When tetragonal (P42/nmc) Hf0.5Zr0.5O2 with Pr on 6.25% of the cation sites and compensating vacancies on 1.56% of the O sites (stress-free, one quasi-random Hf15Zr15Pr2O63 cell) is calculated with r²SCAN+rVV10 (remark: the tetragonal cell is distorted, and is tetragonal only on average), the effective CN of Pr is 7.1, the average bond length lav of Pr is 2.393 Å, the effective CN of Hf is 6.4, the average bond length lav of Hf is 2.127 Å, the effective CN of Zr is 6.7 and the average bond length lav of Zr is 2.156 Å.